Calculations on the elementary step Co(cyclo[C(CHCH3)CHCHCHCH])* → Co* + cyclo[C(CHCH3)CHCHCHCH]* over CoAl(110) with mixed Al/Co termination with harmonic transition-state theory on optB88-vdW//rev-vdW-DF2 (remark: the same calculation in rev-vdW-DF2 missed its lab check on barriers; the program warned about an electronic state; the barrier may be far too high, as the path may not begin at the reactant's lowest pose) yield a log10 of the forward rate coefficient in s⁻¹ at 200 °C of 3.9, a log10 of the forward rate coefficient in s⁻¹ at 300 °C of 5.5, a log10 of the forward rate coefficient in s⁻¹ at 400 °C of 6.6 and a log10 kb (s⁻¹ per site, unit coverages) at 300 °C of 8.7.